Simulation summary

With r2SCAN meta-GGA, we obtain for Ti2Zn3In3 (Pmmm) a small-sphere absorption in water over the 400–700 nm range of 11 μm²/μm³ and a small-sphere absorption in water over the 700–1350 nm range of 4.8 μm²/μm³.
Calculations on Ba3Pt (Cmcm) with r2SCAN+rVV10 yield a small-sphere absorption in water over the 400–700 nm range of 34 μm²/μm³ and a small-sphere absorption in water over the 700–1350 nm range of 7.8 μm²/μm³.
Calculations on YPt (Cmcm, no. 63) with r2SCAN meta-GGA yield a small-sphere absorption in water over the 400–700 nm range of 16 μm²/μm³ and a small-sphere absorption in water over the 700–1350 nm range of 8.2 μm²/μm³.
Calculations on La2Ni2In (P4/mbm, no. 127) with r2SCAN meta-GGA yield a small-sphere absorption in water over the 400–700 nm range of 17 μm²/μm³ and a small-sphere absorption in water over the 700–1350 nm range of 5.3 μm²/μm³.
With r2SCAN meta-GGA, we obtain for Y2CuGa2 (P4/mbm) a small-sphere absorption in water over the 400–700 nm range of 19 μm²/μm³ and a small-sphere absorption in water over the 700–1350 nm range of 5.6 μm²/μm³.
With r2SCAN meta-GGA, we obtain for Mg2CrTiN4 (P2/m, no. 10) a small-sphere absorption in water over the 400–700 nm range of 6.1 μm²/μm³ and a small-sphere absorption in water over the 700–1350 nm range of 7.2 μm²/μm³.
Calculations on BaCa2Ag9 (R-3m, no. 166) with r2SCAN meta-GGA yield a small-sphere absorption in water over the 400–700 nm range of 53 μm²/μm³ and a small-sphere absorption in water over the 700–1350 nm range of 2.8 μm²/μm³.
Calculations on SrCaN (C2/m, no. 12) with r2SCAN+rVV10 yield a small-sphere absorption in water over the 400–700 nm range of 12 μm²/μm³ and a small-sphere absorption in water over the 700–1350 nm range of 16 μm²/μm³.
Calculations on Ba2Pd6GaSi (C2/m, no. 12) with r2SCAN meta-GGA yield a small-sphere absorption in water over the 400–700 nm range of 18 μm²/μm³ and a small-sphere absorption in water over the 700–1350 nm range of 6.7 μm²/μm³.
Calculations on ordered CaIn0.5Al0.5 (P4/mmm, no. 123) with r2SCAN meta-GGA yield a small-sphere absorption in water over the 400–700 nm range of 20 μm²/μm³ and a small-sphere absorption in water over the 700–1350 nm range of 7.1 μm²/μm³.
With r2SCAN+rVV10, we obtain for BaNbAs (P4/nmm, no. 129) a small-sphere absorption in water over the 400–700 nm range of 14 μm²/μm³ and a small-sphere absorption in water over the 700–1350 nm range of 9.2 μm²/μm³.
With r2SCAN meta-GGA, we obtain for HfAgAuZn (F-43m) a small-sphere absorption in water over the 400–700 nm range of 17 μm²/μm³ and a small-sphere absorption in water over the 700–1350 nm range of 5.2 μm²/μm³.